crystal  symmetry  functional  remark  result
K2TiHF7  P21/m, monoclinic  r2SCAN+U+rVV10  or more  smallest principal value of the conduction-band effective mass tensor 50.00 m0; largest principal value of the conduction-band effective mass tensor 50 m0; highest hole effective mass in any crystal direction 50 m0
benjaminite (Ag3Bi7S12)  -  r2SCAN+rVV10  -  smallest principal value of the conduction-band effective mass tensor 0.15 m0; largest principal value of the conduction-band effective mass tensor 1.85 m0; energy separation to the next conduction band at the CBM 0.08 eV; closest approach in energy of the next band to the lowest conduction band in the vicinity of the CBM 0.02 eV; abs(Ec↑ − Ec↓) 0.00 eV; hole effective mass in the lightest direction 0.51 m0
GeSiTe3  C2/m, monoclinic  r2SCAN+rVV10  -  smallest principal value of the conduction-band effective mass tensor 0.12 m0; largest principal value of the conduction-band effective mass tensor 4.30 m0; energy separation to the next conduction band at the CBM 0.39 eV; closest approach in energy of the next band to the lowest conduction band in the vicinity of the CBM 0.32 eV; abs(Ec↑ − Ec↓) 0.00 eV; hole effective mass in the lightest direction 0.26 m0